slab model of the orthorhombic Pca21 HfO2 (111) surface (free-standing, 5 cation layers), polar axis along c, 2 H2O adsorbed on each surface and 1 H⁺ transferred from the positive to the negative surface per 45 Å² cell / r2SCAN+rVV10 (remark: not checked against measurements) / d_1,2 (cation layers numbered from the P+ surface) 2.940 angstrom / d_2,3 (cation layers numbered from the P+ surface) 2.933 angstrom / d_3,4 (cation layers numbered from the P+ surface) 2.939 angstrom / d_4,5 (cation layers numbered from the P+ surface) 2.939 angstrom